First-principles data

With the study of adsorption in HSE06 (starting from r²SCAN+rVV10's structures), we obtain for the (110) surface of AuAlTe2 (I-42d, tetragonal) (slab: large) a ΔE_ads(CO) at the HSE06 level of -0.18 eV.
With the study of adsorption in HSE06 (starting from r²SCAN+rVV10's structures), we obtain for the (110) surface of ZnCoSe2 (I-42d) (slab: large) a ΔE_ads(CO) at the HSE06 level of -0.71 eV.
With the study of adsorption in HSE06 (starting from r²SCAN's structures), we obtain for the (100) surface of LiBaAgSiO4 (I-4, tetragonal) (slab: large) a ΔE_ads(CO) at the HSE06 level of -0.97 eV.
Calculations on the (001) surface of TlCu3S2 (C2/m, monoclinic) with the study of adsorption in HSE06 (starting from r²SCAN+rVV10's structures) yield a ΔE_ads(CO) at the HSE06 level of -0.04 eV.
With the study of adsorption in HSE06 (starting from r²SCAN+D4's structures), we obtain for the (001) surface of Ag5Al3F14 (P4/mnc, tetragonal) (slab: large) a ΔE_ads(CO) at the HSE06 level of -0.69 eV.
Calculations on the (11-20) surface of 10H-zinc sulfide with the study of adsorption in HSE06 (starting from r²SCAN's structures) yield a ΔE_ads(CO) at the HSE06 level of -0.27 eV.
With the study of adsorption in HSE06 (starting from r²SCAN's structures), we obtain for the (0001) surface of Mo3Au2N2 (P-3m1, trigonal) a ΔE_ads(CO) at the HSE06 level of -0.23 eV.
With the study of adsorption in HSE06 (starting from r²SCAN+rVV10's structures), we obtain for the (010) surface of CuBeGaSe3 (Cc) (slab: large) a ΔE_ads(CO) at the HSE06 level of -0.56 eV.